First-principles data

formula & space group & case & functional & DOS within ~0.4 eV of E$_{F}$ [states/eV per atom] \\
\hline
Al2NP & P-4m2 & O substituting for N, 1 in 8 & DFT (r2SCAN) & 0.059 \\
VHf$_{2}$NbC$_{4}$ & #2 & - & hybrid DFT (HSE06) & 0.308 \\